{"compound": "CdAlCrS4", "space_group": "Imma", "method": "DFT-HSE06", "remark": "doubtful: it includes the strain energy of another functional's geometry", "energy of mixing from CdCr2S4 and CdAl2S4 in the Fd-3m structure [meV/atom]": -3.024}